Substitutional vanadium on the silicon site complexed with substitutional chlorine on the carbon site in 4H-carborundum (4H polytype, charge +2, spin 1, on the quasi-cubic site of C and the quasi-cubic site of Si, about C3v symmetry) was studied in PBEsol on HSE06 geometries, where its net spin on all the C atoms equals 0.18 electrons, its net spin on all the Cl atoms equals 0.06 electrons, its net spin on all the Si atoms equals 0.20 electrons and its net spin on all the V atoms equals 1.56 electrons.